DFT results

compound; system; method; remark; result
CH3NH2* → CH3* + NH2* on W(110); -; optB88-vdW//rev-vdW-DF2; not checked against measurements; reaction energy (each species adsorbed separately) -1.15 eV
P substitution for Al at the (112)[1-10] symmetric tilt GB in CuAl2 (θ phase); most compressed Al substitutional site, solute coverage 1/0.83 nm⁻²; r2SCAN; not checked against measurements; segregation energy from a substitutional site in bulk CuAl2 (negative if bound) 0.51 eV